[PET-MAD-S 1.6 (machine-learned potential)] Zr3Hf2BN4 (C2/m): bulk modulus B = 212 GPa
[MACE-MPA-0 (machine-learned potential)] Pt4Co2Fe3 (C2/m): bulk modulus B = 210 GPa
[DFT (PBEsol)] Ba12Al2Zn (I4/m): bulk modulus B = 12 GPa
[DFT (PBEsol)] CrTi4Zr2N7 (I4/mmm) (remark: not the ground state): bulk modulus B = 268 GPa